Simulation summary

Q: What does r²SCAN give for LaPtCu4 (F-43m)?
A: The unit cell dimension a is 7.161 Å.

Task: estimate the r²SCAN result for In4Au3La (P4/mmm).
Answer: unit cell dimension a 4.544 Å and lattice constant c 9.234 Å

Q: What does r²SCAN give for an antimony dopant on a germanium site (Sb_{Ge}) in Ba2GeAs2 (P2_1/c) (1 in 8)?
A: The unit cell dimension a is 8.808 Å, the b-axis length is 9.799 Å, the lattice constant c is 7.742 Å, the mean dopant–neighbour distance over the 3 closest atoms is 2.650 Å and the volume change per atom is 0.850 %.

Q: What does r²SCAN give for Sc substituting for Pb in β-PbO2 (P42/mnm) (1 in 8)?
A: The unit cell dimension a is 4.977 Å, the lattice constant c is 3.393 Å, the mean dopant–neighbour distance over the 6 closest atoms is 2.122 Å and the volume change per atom is -1.250 %.